Calculated properties

Compound	Space group	Case	Theory	Remark	Result
2H-WS2	P63/mmc, No. 194	chlorine incorporated on the sulfur sublattice complexed with molybdenum incorporated on the tungsten sublattice, 2H polytype, at the measured lattice, charge +1, atom: Mo with 5 S at 2.39 to 2.40 Å and 1 Cl at 2.46 Å, part of the defect	r²SCAN	-	ground-state Bader charge of Mo 1.21 e
Re	P63/mmc	free-standing 1.19 nm thick (10-10) film, 10 atomic layers, both faces Re-terminated and cut 0.80 Å above the next layer, 300 K, current along [1-210]	RPBE on rescaled r2SCAN geometries	not checked against measurements	G_ball/W 17.2 G₀/nm; ballistic conductance per unit cross-sectional area 1.10 ×10¹⁵ S/m²; per-area ballistic conductance ratio (G/A)/(G/A)_bulk 1.00; conductivity ratio σ/σ_bulk assuming equal, constant relaxation times 0.830
decomposition of surface-bound CH3CH2OH to surface-bound CH3CH2O and H on Rh(111) with 3.0 coadsorbed CH2CHCH2 per nm²	-	A = 1.01 nm²	harmonic transition-state theory on RPBE//rev-vdW-DF2	-	log10 of the reverse rate constant in s⁻¹ at 300 °C, per site at unit coverages 7.9
one N atom replacing one O atom in amorphous Ga-Zn oxide (Ga:Zn atomic ratio 1:2)	-	O site originally coordinated by Ga (1.85 Å) and three Zn (2.01, 2.01 and 2.10 Å)	HSE06 (relaxed in HSE06)	a learned potential made the glass; not checked against measurements, and a related check on crystals missed; one site in one model; may include the glass's own relaxation	(0/+) defect level below the bottom of the conduction band 1.45 eV; (−/0) defect level below the bottom of the conduction band 1.73 eV; (−/+) defect level above the top of the valence band 1.22 eV; (0/+) defect level above the top of the valence band 1.36 eV; (−/0) defect level above the top of the valence band 1.08 eV
amorphous In-Ga-Zn oxide (In:Ga:Zn = 1:2:1)	-	O atom (bonded to 2 Ga and 1 Zn at 1.84 to 1.98 Å), defect-free, quenched sample 7	HSE06 on r2SCAN geometries	such values missed their lab check; a learned potential made the glass	¹⁷O NMR quadrupolar coupling parameter C_Q 3.97 MHz
hydroxylated (101) face of α-cristobalite SiO2 with 4.9 OH nm⁻² present as single silanols	-	band of the O-H stretch of OH bonded to B (one mode per cell) at the reacting site before the step B-O-H* + HfCl4 → B-O-HfCl3* + HCl (earlier: BCl3 binds at O-H and loses Cl as HCl, then H2O replaces the grafted group's Cl with OH, releasing HCl (twice)), simulation cell of 1.6 nm²	rev-vdW-DF2	-	bond length averaged over the stretching bonds 0.973 Å
near-interface Si dangling bond (back bonds: 2 Si, 1 O) in a HfO2/SiO2/Si(001) stack	-	0.5 Å into the Si from interface 4, the lower (001) face of Si against SiO2, total charge 0, reaction: Si-H + HF → Si-F + H2	r²SCAN	one path at one site in one model; not checked against measurements	ΔE(∞), reactants and products each at infinite separation -1.36 eV
a-In-Ga-O (cation ratio In:Ga = 1:5)	-	O atom (bonded to 2 In and 2 Ga; 3.35 Å from the defect) at interstitial H (charge -1; as a hydroxyl; nearest metals Ga at 2.6 Å, Ga at 2.6 Å, Ga at 2.8 Å, Ga at 2.8 Å and In at 3.0 Å)	HSE06 on r2SCAN geometries	such values missed their lab check; a learned potential made the glass; the structure isn't a minimum in HSE06; metals trap two of the electrons, and in HSE06 such forms are almost never as stable as charge +1; includes a lasting rearrangement of the glass	¹⁷O NMR quadrupolar coupling parameter C_Q 2.35 MHz
wz-AlN:Mg,Ti with 16.7% Mg and 16.7% Ti as percentages of all cation sites	-	biaxially strained (0%) (0001) film, single Al32Mg8Ti8N48 SQS, coherent polarization reversal through the layered hexagonal phase	r2SCAN+rVV10	this method missed its lab check; real films switch at far lower fields	ideal coercive field from the steepest point of the switching energy profile, forward 24.8 MV/cm; intrinsic coercive field for backward switching, from the steepest slope of the energy path 24.2 MV/cm
cassiterite (SnO2)	-	gold incorporated on the tin sublattice, net magnetization 0 μB (q = +1), 1 μB (q = 0)	HSE06	the carrier changes its orbital on the way; such barriers missed their lab check, and real ones can be far lower	Marcus barrier height for electron trapping at the defect with charge +1 0.01 eV; hole capture barrier E_b (classical, CCD, initial charge state q = 0) 0.14 eV; ΔE_b for h⁺ capture (Marcus), initial charge state 0 0.12 eV
amorphous In-Ga-Zn oxide (In:Ga:Zn = 3:1:1)	-	In atom (bonded to 5 O; 2.93 Å from the defect) at an O vacancy (charge +2; the missing O was bonded to 3 In and 1 Zn; nearest metals In at 2.5 Å, In at 2.6 Å, Zn at 2.7 Å, In at 2.9 Å and In at 3.4 Å)	r²SCAN	not checked against measurements; a learned potential made the glass; without the cell's charged background, about 0.2 eV higher per unit of positive charge; with the core hole its sign may differ	initial-state ΔBE(In 1s) vs. the In mean in the defect-free film 0.33 eV; initial-state ΔBE(In 1s) vs. the same atom without the defect 0.38 eV
rhombohedral GaInZnO4	R3m, No. 160	lanthanum incorporated on the indium sublattice, ordered model, charge q = 0, n_def = 1×10²⁰ cm⁻³	HSE06 (partly with r2SCAN force constants) + T-matrix and Boltzmann transport	the same calculation in r2SCAN missed its lab check; the real, disordered material conducts heat much less well	mean defect-induced phonon scattering rate at 1.5 THz 1.7 ns⁻¹; mean defect-induced phonon scattering rate at 2 THz 37 ns⁻¹
O out-diffusion at Si-terminated NbSi2(10-12)	-	1.0 O/nm², subsurface (≤ 2.15 Å deep) → surface, most stable site of each	r2SCAN+rVV10 + harmonic transition-state theory on rescaled rev-vdW-DF2 geometries and vibrations	not checked against measurements; the saddle leads to a state with a displaced host atom	log₁₀(k/s⁻¹) at 200 °C 11.7; log₁₀(k/s⁻¹) at 300 °C 11.9; log₁₀(k/s⁻¹) at 400 °C 12.0
gas-phase TS for protolytic formation of SiHI2OCH2CH3 from SiH2I2 and CH3CH2OH with release of H2	-	on the S = 0 spin surface	ωB97X-D3(BJ)	-	breaking Si–H bond length 1.71 Å; Mayer bond order (MBO) of the Si–H bond being broken 0.57; breaking H–O bond length 1.14 Å; Mayer bond order (MBO) of the H–O bond being broken 0.48; d(Si–O) of the forming bond 1.78 Å; Si–O Mayer bond order (forming bond) 0.79
cubic C	Fd-3m, No. 227	substitutional arsenic impurity complexed with a substitutional magnesium impurity, charge 0, spin 1/2, about C3v symmetry, nucleus: C with 3 C at 1.48 to 1.57 Å and 1 Mg at 1.82 Å, 2.48 Å from the atom with the most spin, mean of 3 alike	HSE06	-	A(¹³C) principal value (smallest in magnitude) 33.3 MHz; ¹³C hyperfine principal value A_2 (intermediate in magnitude) 33.8 MHz; ¹³C hyperfine principal value A_zz (largest in magnitude) 85.0 MHz; core contribution to A_iso(¹³C) -19.6 MHz
gaseous 1,4-C6H4F2	-	name: 1,4-difluorobenzene	binary-encounter-Bethe (BEB) theory on G0W0 levels//ωB97X-D3(BJ)	not checked against measurements	total electron impact ionisation cross-section at 70 eV 14.3 Å²; total electron impact ionisation cross-section at 100 eV 14.4 Å²; total electron impact ionisation cross-section at 200 eV 12.0 Å²; total electron impact ionisation cross-section at 500 eV 7.36 Å²; total electron impact ionisation cross-section at 1000 eV 4.55 Å²
GaAs(110), with one OH on each top Ga and one H on each top As	-	reaction O-H* + TiCl4 → O-TiCl3* + HCl (first ligand exchange), 1.35 nm² cell	transition-state theory on rev-vdW-DF2//r2SCAN+rVV10	r2SCAN+rVV10 missed its lab check on barriers; a lower path may exist	log10 of the rate in s⁻¹ per unoccupied site for gas-phase reactant at 1 Torr crossing the barrier at 400 °C 4.4; log10 of the rate constant in s⁻¹ from the adsorbed state at 100 °C 7.5; log10 of the rate constant in s⁻¹ from the adsorbed state at 200 °C 8.7; log10 of the rate constant in s⁻¹ from the adsorbed state at 300 °C 9.5; log10 of the rate constant in s⁻¹ from the adsorbed state at 400 °C 10.0
P-4m2 GaAlAs2 with 6.8×10²⁰ Cd atoms/cm³ occupying 6.25% of the Al positions	-	ordered alloy, periodic dopants in charge state q = 0, undoped lattice parameters from r2SCAN, w/o SOC	LAK on r2SCAN geometries	not checked against measurements	E_VBM − E_F (pristine host, rigid bands, equal hole concentration) 0.185 eV; Fermi-level DOS of the undoped crystal in the rigid-band approximation (RBA) at the same hole density p 5.9e+21 per eV per cm³
rutile TiO2	P42/mnm, No. 136	aluminum incorporated on the titanium sublattice complexed with hydrogen in an interstitial position, charge 0, C1 symmetry, atom: the defect's Al, with 6 O and 1 H as neighbours	r²SCAN	the perfect host has unstable modes in r2SCAN	highest local vibrational mode (LVM) frequency with only this atom allowed to move 457 cm⁻¹; middle principal Einstein frequency of the atom with the rest of the lattice held fixed 388 cm⁻¹; lowest principal Einstein frequency of the atom with the rest of the lattice held fixed 355 cm⁻¹
amorphous InGaZnO_x (In/Ga/Zn molar ratio 2/3/1)	-	O atom (bonded to 2 In and 1 Ga at 1.90 to 2.10 Å), sample 4, generated by quenching, no defect introduced	HSE06 on r2SCAN geometries	such values missed their lab check; a learned potential made the glass	¹⁷O NMR quadrupolar coupling parameter C_Q 6.48 MHz
*ZnCl2 → *ZnCl + *Cl over W(110)	-	-	harmonic transition-state theory on optB88-vdW//rev-vdW-DF2	the same calculation in rev-vdW-DF2 missed its lab check on barriers; no saddle was found on the path	base-10 logarithm of the reactive sticking coefficient at 300 °C 0.0
alpha-Al2O3	R-3c, No. 167	lanthanum incorporated on the aluminum sublattice complexed with interstitial oxygen, charge +2, spin 1, about C1 symmetry, nucleus: O with 1 O at 1.32 Å, 2 Al at 1.88 to 2.11 Å and 1 La at 2.60 Å, 5.15 Å from the atom with the most spin	HSE06	-	¹⁷O principal hyperfine coupling constant (smallest in magnitude) 13.7 MHz; ¹⁷O HFC principal value A_ii (second largest in magnitude) 15.4 MHz; ¹⁷O principal hyperfine coupling constant (largest in magnitude) -67.4 MHz; core-polarization contribution to the ¹⁷O isotropic hyperfine coupling constant 21.7 MHz
BP:Si (F-43m, [Si] = 1.3×10²¹ cm⁻³, 3.12% of the B sublattice)	-	periodic neutral impurities, r2SCAN lattice of the undoped host, spin-orbit coupling neglected	HSE06 on r2SCAN geometries	this method missed its lab check	calculated E_g(doped) − E_g(undoped), taken between host-like band edges -0.100 eV
a-In-Ga-O (cation ratio In:Ga = 2:1)	-	In atom (bonded to 6 O; 2.93 Å from the defect) at interstitial H (charge -1; as a hydroxyl; nearest metals Ga at 2.5 Å, In at 2.5 Å, In at 2.9 Å, In at 2.9 Å and Ga at 2.9 Å)	r²SCAN	not checked against measurements; a learned potential made the glass; metals trap two of the electrons, and in HSE06 such forms are almost never as stable as charge +1; includes a lasting rearrangement of the glass; without the cell's charged background, about 0.2 eV higher per unit of positive charge; with the core hole its sign may differ	initial-state ΔBE(In 1s) vs. the In mean in the defect-free film 0.06 eV; initial-state ΔBE(In 1s) vs. the same atom without the defect 0.29 eV